magnesium(10-10) (P63/mmc)/Ba4As2O(001) (I4/mmm) / r2SCAN+rVV10 / shortest film–substrate distance: 2.72 Å / interface dipole (ID): 1.55 eV
gold(111) (Fm-3m)/SrBiO3(011) (P21/c) / r2SCAN+rVV10 (remark: this method failed a lab check: work of separation) / W_sep: 0.745 J/m2
Fm-3m Au(111) on P3121 BeF2(10-10) / r2SCAN+rVV10 (remark: this method failed a lab check: work of separation) / W_sep: 0.328 J/m2
NdPt2(110) (Fd-3m)/cadmium selenide (110) (F-43m) contact / r2SCAN+rVV10 with HSE06 band edges (remark: this method failed a lab check: a barrier's change between two metals on one substrate; 4f levels left out) / n-type SBH: -0.293 eV / p-type SBH: 1.68 eV